DFT results

1. cesium fluoborate (CsBF4) (space group Pnma): hybrid DFT (HSE06) clamped-ion dielectric permittivity ε(∞) 1.86, refr. index 1.36, birefringence Δn 0.005, normal-incidence reflectivity from ε∞ 0.024, electronic contribution to the polarizability 5.64 Å³ per formula unit [measured: refractive index = 1.36 (orthorhombic, at 589 nm, approximate, same for all three axes)]
2. BaCaAs2 (space group P-6m2): r²SCAN and r²SCAN+rVV10 clamped-ion dielectric permittivity ε(∞) 7.38, ionic permittivity 5.08, refr. index 2.72, birefringence Δn 0.588, normal-incidence reflectivity from ε∞ 0.213, electronic contribution to the polarizability 20.2 Å³ per formula unit
3. Gd3OsO7 (space group Amm2): r²SCAN and HSE06 clamped-ion dielectric permittivity ε(∞) 4.88, ionic permittivity 23.1, refr. index 2.21, birefringence Δn 0.100, normal-incidence reflectivity from ε∞ 0.142, electronic contribution to the polarizability 19.7 Å³ per formula unit
4. strontium zinc tantalate (Sr3ZnTa2O9) (space group P-3m1): DFT (r2SCAN) (remark: has imaginary modes) clamped-ion dielectric permittivity ε(∞) 4.20, refr. index 2.05, birefringence Δn 0.016, normal-incidence reflectivity from ε∞ 0.119, electronic contribution to the polarizability 23.9 Å³ per formula unit, wavenumber of the highest-lying longitudinal polar phonon 875 cm⁻¹
5. SrZrN2 (space group P4/nmm): hybrid DFT (HSE06) clamped-ion dielectric permittivity ε(∞) 5.81, refr. index 2.41, birefringence Δn 0.053, normal-incidence reflectivity from ε∞ 0.171, electronic contribution to the polarizability 10.0 Å³ per formula unit
6. dialuminum triselenide (Al2Se3) (space group Cc): hybrid DFT (HSE06) clamped-ion dielectric permittivity ε(∞) 5.28, refr. index 2.30, birefringence Δn 0.058, normal-incidence reflectivity from ε∞ 0.155, electronic contribution to the polarizability 17.8 Å³ per formula unit
7. CaY2PtO6 (space group P2_1/c): hybrid DFT (HSE06) clamped-ion dielectric permittivity ε(∞) 4.38, refr. index 2.09, birefringence Δn 0.058, normal-incidence reflectivity from ε∞ 0.125, electronic contribution to the polarizability 16.0 Å³ per formula unit
8. AgTiMoO6 (space group P1): hybrid DFT (HSE06) clamped-ion dielectric permittivity ε(∞) 6.48, refr. index 2.55, birefringence Δn 0.619, normal-incidence reflectivity from ε∞ 0.190, electronic contribution to the polarizability 16.8 Å³ per formula unit
9. Cu2SiSe3 (space group Cc): DFT (r2SCAN) clamped-ion dielectric permittivity ε(∞) 10.3, ionic permittivity 1.94, refr. index 3.21, birefringence Δn 0.242, normal-incidence reflectivity from ε∞ 0.276, electronic contribution to the polarizability 22.4 Å³ per formula unit
10. CaFeF5 (space group P21/c): r²SCAN+U and HSE06 clamped-ion dielectric permittivity ε(∞) 2.19, ionic permittivity 5.19, refr. index 1.48, birefringence Δn 0.012, normal-incidence reflectivity from ε∞ 0.038, electronic contribution to the polarizability 6.76 Å³ per formula unit
11. crawfordite (Na3Sr(CO3)(PO4)): hybrid DFT (HSE06) clamped-ion dielectric permittivity ε(∞) 2.37, refr. index 1.54, birefringence Δn 0.038, normal-incidence reflectivity from ε∞ 0.045, electronic contribution to the polarizability 12.3 Å³ per formula unit [measured: refractive index = 1.52 (crawfordite, at 589 nm, least principal value)]
12. LaYGa2O6 (space group Pmc2_1): hybrid DFT (HSE06) clamped-ion dielectric permittivity ε(∞) 4.18, refr. index 2.04, birefringence Δn 0.021, normal-incidence reflectivity from ε∞ 0.118, electronic contribution to the polarizability 14.1 Å³ per formula unit
13. LaAgOTe (space group P4/nmm): hybrid DFT (HSE06) clamped-ion dielectric permittivity ε(∞) 7.03, refr. index 2.65, birefringence Δn 0.068, normal-incidence reflectivity from ε∞ 0.204, electronic contribution to the polarizability 14.3 Å³ per formula unit
14. Cs2CuCl4 (space group Pnma): hybrid DFT (HSE06) clamped-ion dielectric permittivity ε(∞) 2.80, refr. index 1.67, birefringence Δn 0.051, normal-incidence reflectivity from ε∞ 0.063, electronic contribution to the polarizability 19.8 Å³ per formula unit [measured: refractive index = 1.678 (at 589 nm, greatest principal value)]
15. BaCeN2 (space group P6_3/mmc): hybrid DFT (HSE06) clamped-ion dielectric permittivity ε(∞) 7.96, refr. index 2.82, birefringence Δn 0.047, normal-incidence reflectivity from ε∞ 0.227, electronic contribution to the polarizability 12.3 Å³ per formula unit
16. Ag2Cu2TiS4 (space group I-42m): hybrid DFT (HSE06) clamped-ion dielectric permittivity ε(∞) 6.42, refr. index 2.53, birefringence Δn 0.059, normal-incidence reflectivity from ε∞ 0.188, electronic contribution to the polarizability 27.5 Å³ per formula unit
17. SrYCuS3 (space group P2_1/m): hybrid DFT (HSE06) clamped-ion dielectric permittivity ε(∞) 5.30, refr. index 2.30, birefringence Δn 0.171, normal-incidence reflectivity from ε∞ 0.156, electronic contribution to the polarizability 19.1 Å³ per formula unit
18. Sr2MnSn2O8 (space group C2/m): r²SCAN+U and HSE06 clamped-ion dielectric permittivity ε(∞) 3.79, ionic permittivity 6.44, refr. index 1.95, birefringence Δn 0.227, normal-incidence reflectivity from ε∞ 0.103, electronic contribution to the polarizability 20.9 Å³ per formula unit
19. LiBaAs (space group P-6m2): hybrid DFT (HSE06) clamped-ion dielectric permittivity ε(∞) 7.79, refr. index 2.79, birefringence Δn 0.354, normal-incidence reflectivity from ε∞ 0.223, electronic contribution to the polarizability 13.3 Å³ per formula unit
20. TiTaO4 (space group I4_1md): hybrid DFT (HSE06) clamped-ion dielectric permittivity ε(∞) 4.94, refr. index 2.22, birefringence Δn 0.121, normal-incidence reflectivity from ε∞ 0.144, electronic contribution to the polarizability 9.30 Å³ per formula unit
21. YOF (space group P21/c): hybrid DFT (HSE06) clamped-ion dielectric permittivity ε(∞) 2.93, refr. index 1.71, birefringence Δn 0.105, normal-incidence reflectivity from ε∞ 0.069, electronic contribution to the polarizability 3.98 Å³ per formula unit [measured: YOF (orthorhombic): refractive index = 1.76 (at 589 nm)]
22. ZnGa2Se2S2 (space group C2): hybrid DFT (HSE06) clamped-ion dielectric permittivity ε(∞) 5.84, refr. index 2.42, birefringence Δn 0.014, normal-incidence reflectivity from ε∞ 0.172, electronic contribution to the polarizability 23.3 Å³ per formula unit
23. thallium zinc phosphate (TlZnPO4) (space group P2_1): hybrid DFT (HSE06) clamped-ion dielectric permittivity ε(∞) 3.13, refr. index 1.77, birefringence Δn 0.002, normal-incidence reflectivity from ε∞ 0.077, electronic contribution to the polarizability 10.4 Å³ per formula unit
24. AgBi2O3F (space group P21/m): r²SCAN and r²SCAN+rVV10 clamped-ion dielectric permittivity ε(∞) 5.41, ionic permittivity 36.7, refr. index 2.33, birefringence Δn 0.251, normal-incidence reflectivity from ε∞ 0.159, electronic contribution to the polarizability 15.9 Å³ per formula unit